Compound, Symmetry, Functional, Theoretical band-gap energy [eV]
Mo₂TeS₃, No. 156, r2SCAN+D4, 0.26
Tl₂AsF₅, No. 42, r2SCAN+rVV10, 3.58
Cs₃RbO₂, No. 166, DFT-HSE06, 2.03
LiAuF4, Ibam, r2SCAN+rVV10, 2.54
MgAl₂P₂, No. 194, DFT-HSE06, 0.26
BaBeP, P-6m2, DFT-PBEsol, 0.00
Sr₃CaSi₂S₈, No. 1, DD-r2SCANH with spin-orbit coupling, 4.85
BaSnTe2, R-3m, DFT-PBEsol, 1.21
KClF₂, No. 166, DFT-HSE06, 5.26
Sr3Cu2(CN2)N2, P-4m2, DFT-HSE06, 1.34
NaBaFeH₇, No. 20, GW (G₀W₀@r2SCAN), 3.36
PbCuSeF, P4/nmm, an optimally tuned hybrid with spin-orbit coupling, 1.51